Compound	Space group	Theory	Remark	Result
tetragonal Al16Ni3Zr4	P4/mmm	r2SCAN	-	bulk resistivity times mean free path along the axis where the product is largest 19.7 ×10⁻¹⁶ Ω m²
monoclinic C8H8F6N2O4S2	Cc	r2SCAN+rVV10	-	number of electrons in occupied 2p states per N atom 3.0; occupied N 2p band center relative to the valence band maximum -5.57 eV; number of electrons in occupied 3p states per S atom 1.7; occupied S 3p band center relative to the valence band maximum -6.83 eV; number of electrons in occupied 2p states per F atom 5.1; occupied F 2p band center relative to the valence band maximum -6.03 eV
MnRh4AgGa2	P4/mmm	r2SCAN	-	maximum local spin magnetic moment μ_spin within a sphere 3.78 μ_B
tetragonal AuBa2O4Sc	P4/mmm	r2SCAN	-	basal-plane hole effective mass 2.8 mₑ; hole effective mass along [001] 1.1 mₑ
TaWB3	Cmcm	r2SCAN	-	Im ε_inter at ħω = 3 eV 12; Im ε_inter at ħω = 5 eV 10
tetragonal Au3InPd4	I4/mmm	r2SCAN	-	calculated bandgap energy 0.0 eV
tetragonal In3MoPt12	P4/mmm	r2SCAN	-	number of electrons in occupied 5p states per In atom 2.1; normalized first moment of the occupied In 5p projected density of states about EF -4.79 eV
K2HgTiO4	C2	r2SCAN	-	average electron effective mass 1.10 mₑ
triclinic Ag2MnO6Pu	P-1	r2SCAN+U	-	cell volume per atom 12 Å^3/atom
rhombohedral CaScSe2	R-3m	r2SCAN	metallic, and in good metals electrons carry most of the heat	electronic thermal conductivity κe at 300 K estimated using the Wiedemann-Franz law 23 W/(m·K); bulk modulus divided by modulus of rigidity 1.49; longitudinal sound velocity 5.40 km/s; transverse acoustic velocity 3.21 km/s; mean sound velocity vm 3.56 km/s; ΘD 374 K; lower limit of lattice thermal conductivity 0.82 W/(m·K)
tetragonal Ge3InMg4Sr2	P-4m2	r2SCAN	-	nearest-neighbour bond length d(Mg–Ge) 2.62 angstrom; nearest-neighbour bond length d(Mg–In) 2.82 angstrom; nearest-neighbour bond length d(Sr–Ge) 3.48 angstrom
rhombohedral HfMgO6Sc2	R3	r2SCAN with spin–orbit coupling	-	energy separation of the spin-split valence bands 27 meV; spin-splitting energy ΔE (CB) 29 meV
monoclinic AlZn	Cm	r2SCAN	-	cell volume per atom 15 Å^3/atom
MnHfSe4	P2/m	r2SCAN+rVV10	-	elastic constant C11 108 GPa; elastic constant C12 21.6 GPa; elastic constant C13 13.1 GPa; elastic constant C22 121 GPa; elastic constant C23 12.7 GPa; elastic constant C33 34.9 GPa
La3Sc2Ga4	C2/m	r2SCAN	-	elastic constant C44 41.1 GPa; elastic constant C55 22.5 GPa; elastic constant C66 45.3 GPa; elastic constant C15 7.0 GPa; elastic constant C25 -2.4 GPa; elastic constant C35 -3.2 GPa
C7H12N4O3S	P21	r2SCAN+rVV10	-	calculated bandgap energy 3.4 eV
rhombohedral Ag2AuInSc4	R-3m	r2SCAN	-	DOS at the Fermi level (SOC included) 0.68 per eV per atom
C4H6Mn2O6	P21/c	r2SCAN+U+rVV10 shifted to the HSE06 gap	-	threshold energy for direct absorption of 1 per micrometer 4.79 eV; calculated onset–gap separation (E_onset − E_gap) 0.16 eV; threshold energy for direct absorption of 10 per micrometer 5.20 eV; α_dir(589 nm) 0.00 per μm; ideal solar cell efficiency for a 0.5 μm thick absorber with direct absorption only 0.0 %
tetragonal BFeLaN	P4/nmm	r2SCAN	-	E_f -0.9 eV per atom
triclinic N2OZr2	P1	r2SCAN	-	elastic constant C11 349 GPa; elastic constant C12 143 GPa; elastic constant C13 145 GPa; elastic constant C22 350 GPa; elastic constant C23 148 GPa; elastic constant C33 346 GPa
LaRhTiO6	C2	r2SCAN	-	avg. spin mag. moment per Rh (own + induced) 1.99 μ_B
monoclinic Ag5PSe6	C2/m	HSE06	-	calculated bandgap energy 0.0 eV
tetragonal GaMgNi2	P4/mmm	r2SCAN	-	DOS(EF) 0.53 per eV per atom
cubic BaCa2	Fd-3m	r2SCAN	-	cell volume per atom 53 Å^3/atom